First-principles data

Task: estimate the rev-vdW-DF2 result for ordered GeS0.5Se0.25Te0.25 [Pm] (-2% biaxial strain in the (001) plane).
Answer: d_max from Te to its first coordination shell 3.213 Å and εzz (z normal to the (001) plane) 0.236 %

Task: estimate the r2SCAN result for C40 HfSn2 (+1.2% biaxial strain in the (0001) plane).
Answer: N(E) within ~0.2 eV of EF 0.393 states/eV per atom and average in-plane normal stress (+ tensile, − compressive) 2.571 GPa